Computed values

We ran DFT-HSE06 on a vanadium-for-Al substitution in alpha-alumina (charge 0, spin 1, about C3 symmetry, nucleus: O with 3 Al at 1.84 to 1.97 Å and 1 V at 1.95 Å, 1.95 Å from the atom with the most spin, mean of 3 alike) and found that its l = 1 component of the spin population in the atom's PAW sphere is 0.005 electrons.

When Mg_Hf–S_O in m-hafnium oxide (charge +1, spin 1/2, on the O site with 3 Hf at a mean 2.08 Å, about C1 symmetry, nucleus: O with 1 S at 1.61 Å, 2 Hf at 2.15 to 2.31 Å and 1 Mg at 2.47 Å, 1.61 Å from the atom with the most spin) is calculated with DFT-HSE06 (remark: this charge is never the stable one), the l = 1 component of the spin population in the atom's PAW sphere is 0.090 electrons.

When Ru_Zr in monoclinic zirconia (charge +2, spin 1, about C1 symmetry, nucleus: O with 1 Ru at 1.99 Å and 2 Zr at 2.12 to 2.13 Å, 1.99 Å from the atom with the most spin) is calculated with DFT-HSE06 (remark: the ground state is unsure), the l = 1 component of the spin population in the atom's PAW sphere is 0.025 electrons.

We ran DFT-HSE06 on Ca_Al–Hf_Al in aluminum nitride (charge +1, spin 1/2, about C1 symmetry, nucleus: N with 3 Al at 1.90 to 1.94 Å and 1 Ca at 2.19 Å, with the most spin) and found that its l = 1 component of the spin population in the atom's PAW sphere is 0.494 electrons.

We ran DFT-HSE06 on Cd on Ga's site next to interstitial Ga in wurtzite GaN in P63mc (charge +1, spin 1/2, about Cs symmetry, nucleus: N with 4 Ga at 1.94 to 1.97 Å, 2.79 Å from the atom with the most spin) (remark: this charge is never the stable one) and found that its l = 1 component of the spin population in the atom's PAW sphere is 0.038 electrons.